DFT results

crystal, symmetry, system, theory, result
Ni2AlIn, Pmma, +3.6% shear strain between [010] and [100], DFT-PBEsol, calculated energy band gap 0.00 eV
Ag₃NbSe₂Te₂, Fmm2, fixed K₃NbSe₂Te₂ cell, r²SCAN+rVV10+SOC, directional harmonic mean hole mass ⟨1/mh*⟩⁻¹ 0.705 mₑ